formula & symmetry & theory & net spin moment [μB per atom] \\
\hline
LaMg₂Eu & Fm3̄m, #225 & DFT (r2SCAN) & 1.91 \\